crystal; case; method; remark; initial-state In 1s core-level shift (CLS) from the mean In binding energy in the defect-free film [eV]; In 1s BE shift (initial state only, same atom, defective minus pristine) [eV]
amorphous InGaZnO₄; "In atom (neighbours O at 2.06, 2.08, 2.19 and 2.27 Å; H at 1.85 Å; nearest metal In at 3.13 Å; 1.85 Å from the defect) at an O vacancy holding two H (charge +2; as one H on metal and a hydroxyl; the missing O was bonded to 2 In and 1 Zn; nearest metals In at 2.0 Å, In at 2.3 Å, Zn at 2.7 Å, Ga at 3.4 Å and Ga at 3.6 Å)"; r²SCAN; "not checked against measurements; a learned potential made the glass; the structure isn't a minimum in HSE06; without the cell's charged background, about 0.2 eV higher per unit of positive charge; with the core hole its sign may differ"; 0.66; 0.80